First-principles data

When Ca at the Zr position (Ca_Zr) in zircon-type ZrSiO4 (under the most favourable growth conditions for the dopant, Δμ_Ca = -5.95 eV and Δμ_Zr = -9.04 eV relative to the elemental phases) is calculated with r2SCAN with HSE06 band edges (remark: not checked against measurements), the formation energy at the VBM for charge state 0 is 5.24 eV, the formation energy at the VBM for charge state -2 is 6.94 eV and the energy of defect formation with the Fermi level at the gap centre is 0.49 eV.